Relaxed structures from a DFT study of the gas-phase protolysis Pt(CH3)2CpF + HF → Pt(CH3)CpF2 + CH4

They can include metastable forms and fragments. Learned potentials proposed many of the starting structures.

A free molecule (7 C, 1 F, 11 H and 1 Pt atoms, singlet), relaxed in ωB97X-D3(BJ):
20
pbc="F F F"
Pt -0.351 0.131 -0.259
C 0.649 1.037 -1.79
H -0.051 1.128 -2.63
H 0.947 2.042 -1.456
H 1.539 0.465 -2.089
C -0.454 -1.443 -1.552
H 0.545 -1.791 -1.85
H -0.999 -2.257 -1.051
H -1.024 -1.113 -2.43
C 0.91 1.012 1.438
H 1.617 1.816 1.235
C -0.418 1.163 1.864
H -0.929 2.105 2.059
C -1.007 -0.157 1.991
H -2.032 -0.367 2.295
C -0.035 -1.107 1.642
H -0.169 -2.188 1.621
C 1.147 -0.397 1.195
H 2.103 -0.849 0.931
F -1.988 0.772 -1.166

A free molecule (6 C, 2 F, 8 H and 1 Pt atoms, singlet), relaxed in ωB97X-D3(BJ):
17
pbc="F F F"
Pt -0.613 -0.06 0.335
C -1.25 1.871 0.245
H -1.417 2.138 -0.807
H -0.499 2.522 0.714
H -2.188 1.882 0.81
C 0.473 -0.636 -1.436
H 0.066 -0.53 -2.441
C 1.214 0.352 -0.714
H 1.414 1.372 -1.043
C 1.526 -0.196 0.571
H 2.067 0.306 1.372
C 1.149 -1.608 0.549
H 1.25 -2.295 1.389
C 0.516 -1.873 -0.658
H 0.029 -2.806 -0.94
F -2.472 -0.466 -0.128
F -1.265 0.027 2.18

The reactants' complex (7 C, 2 F, 12 H and 1 Pt atoms, singlet), relaxed in ωB97X-D3(BJ):
22
pbc="F F F"
Pt 0.014 0.005 -0.28
C 1.319 1.004 -1.496
H 0.903 1.007 -2.512
H 1.388 2.04 -1.132
H 2.314 0.538 -1.493
C 0.304 -1.525 -1.606
H 1.363 -1.813 -1.672
H -0.296 -2.384 -1.272
H -0.06 -1.19 -2.586
C 1.11 -0.535 1.451
H 2.113 -0.96 1.421
C 0.785 0.866 1.677
H 1.5 1.688 1.671
C -0.608 0.976 1.759
H -1.19 1.894 1.824
C -1.177 -0.363 1.708
H -2.244 -0.581 1.724
C -0.13 -1.284 1.595
H -0.227 -2.366 1.517
F -1.417 0.64 -1.567
F -3.207 1.285 -0.021
H -2.56 1.057 -0.709

The reactants' complex (7 C, 2 F, 12 H and 1 Pt atoms, singlet), relaxed in ωB97X-D3(BJ):
22
pbc="F F F"
Pt -0.044 -0.005 -0.277
C 0.851 1.065 -1.773
H 0.197 1.018 -2.653
H 0.932 2.11 -1.438
H 1.848 0.672 -2.017
C 0.162 -1.566 -1.583
H 1.219 -1.78 -1.795
H -0.315 -2.447 -1.129
H -0.366 -1.306 -2.509
C -0.742 -0.418 1.923
H -1.741 -0.777 2.168
C 0.382 -1.193 1.618
H 0.427 -2.281 1.587
C 1.447 -0.293 1.201
H 2.473 -0.58 0.974
C 0.976 1.061 1.455
H 1.55 1.972 1.281
C -0.372 0.987 1.821
H -1.055 1.82 1.982
F -1.777 0.375 -1.257
F -3.285 0.873 0.611
H -2.768 0.694 -0.191
